RbNaS (P4/nmm, no. 129) by r2SCAN+rVV10 => volumetric mass density 2.86 g/cm³, E_hull (compound itself excluded from the hull) -48 meV atom⁻¹, E_coh 2.98 eV atom⁻¹
Ti3V (Cmcm) by r2SCAN, from the Fermi surface => direction-averaged plasma frequency 3.10 eV
SrSnTeO6 (P312, no. 149) by HSE06 with independent particles => Abbe number νd calculated with HSE06 bands 46.9, electronic dielectric constant ε∞ (HSE06, IPA) 3.11, α at 193 nm based on the HSE06 electronic structure 21.93 per μm
ZnInSbTe (R3m, no. 160) by HSE06+D3 => net magnetization 0.00 Bohr magnetons per atom
Th5CoSb3 (P63/mcm, no. 193) by r2SCAN+rVV10, from the optical spectrum => conduction-electron plasma energy 2.58 eV
Hf5C4N (C2/m, no. 12) by r²SCAN => volume per atom 12.3 Å^3/atom
LBO (LiB3O5) (Pna21, no. 33), (110) slab by r²SCAN => surface energy per unit area 0.79 J/m²
Cd2SnSiP4 (I-4, no. 82) by r2SCANh, of the electrons alone, at long wavelengths => birefringence magnitude 0.002, optical refractive index 3.062
Ti4In2CO (P-3m1) by r²SCAN (remark: the magnetic order is undecided) => maximum magnetic moment on an individual atom 0.31 μB, magnetization 0.00 T, absolute value of the spin polarization at EF 0.00 %, min(E_non-FM) − EFM -3 meV per magnetic atom
titanite-type CaAlTaO5 by r2SCAN, harmonic => lowest Γ-point optical phonon frequency (r2SCAN, negative if imaginary) 44 cm-1, r2SCAN maximum zone-center phonon frequency without the nonanalytic correction 945 cm-1, ω_min at cell-doubling q-points (r2SCAN, negative if imaginary) -15 cm-1, r2SCAN most negative phonon frequency (0 if no imaginary modes) -15 cm-1, max. phonon freq. (r2SCAN) 949 cm-1
Ca3Al2Si3O12 (Ia-3d, no. 230) by r2SCAN+rVV10 => net magnetization 0.00 Bohr magnetons per atom
CaIr3B2 (P6/mmm, no. 191) by r²SCAN => bulk elastic modulus 245 GPa